DFT results

1. bare W(110) versus amorphous HfO2 with 6.7 OH per nm², initial uptake of tetrakis(dimethylamido)hafnium after the inhibitor chlorotrimethylsilane (100 Pa; a full layer wherever it stays), precursor at 10 Pa: transition-state theory on optB88-vdW//r2SCAN+rVV10 (no better than guessing on published processes) (remark: r2SCAN+rVV10 missed its lab check on sticking probabilities; first steps on ideal surfaces, not a film's selectivity; one patch of a glass that a learned potential made; the limits are for a further step that takes 1 s or no time; this approach missed its lab check on selectivity; uptake on HfO2 is rough; uptake on W(110) may be too high) lower bound on the uptake rate on W(110) relative to that on HfO2 at 150 °C, as log10 -6.0, lower bound on the uptake rate on W(110) relative to that on HfO2 at 250 °C, as log10 -4.7, orders of magnitude by which uptake on W(110) is faster than on HfO2 at 150 °C, upper limit 6.4, orders of magnitude by which uptake on W(110) is faster than on HfO2 at 250 °C, upper limit 4.9